First-principles data

crystal & case & functional & remark & Ga 1s BE shift (initial state only) vs. mean Ga BE of the defect-free film [eV] & change in the atom's initial-state Ga 1s binding energy on introducing the defect [eV] \\
\hline
amorphous InGaZnO4 (cooled at 270 K/ps) & Ga atom (bonded to 4 O; 3.14 Å from the defect) at an O vacancy (charge +2; the missing O was bonded to 1 In, 1 Ga and 1 Zn; nearest metals Zn at 1.9 Å, In at 2.2 Å, Zn at 2.5 Å, Ga at 3.1 Å and Zn at 3.4 Å) & r2SCAN & not checked against measurements; a learned potential made the glass; includes a lasting rearrangement of the glass; without the cell's charged background, about 0.2 eV higher per unit of positive charge; with the core hole its sign may differ & 0.34 & 0.67 \\
amorphous In-Ga oxide (In:Ga = 1:5) & Ga atom (bonded to 4 O; 3.21 Å from the defect) at interstitial H (charge -1; as a hydroxyl; nearest metals Ga at 2.5 Å, Ga at 2.5 Å, Ga at 2.6 Å, Ga at 2.6 Å and Ga at 3.0 Å) & r2SCAN & not checked against measurements; a learned potential made the glass; metals trap two of the electrons, and in HSE06 such forms are almost never as stable as charge +1; without the cell's charged background, about 0.2 eV higher per unit of positive charge; with the core hole its sign may differ & -0.19 & 0.06 \\
amorphous In-Ga oxide (In:Ga = 1:2) & Ga atom (bonded to 4 O; 3.70 Å from the defect) at an O vacancy (charge +2; the missing O was bonded to 2 In and 1 Ga; nearest metals Ga at 2.1 Å, In at 2.2 Å, In at 2.4 Å, Ga at 2.9 Å and Ga at 3.4 Å) & r2SCAN & not checked against measurements; a learned potential made the glass; without the cell's charged background, about 0.2 eV higher per unit of positive charge; with the core hole its sign may differ & -0.20 & -0.09 \\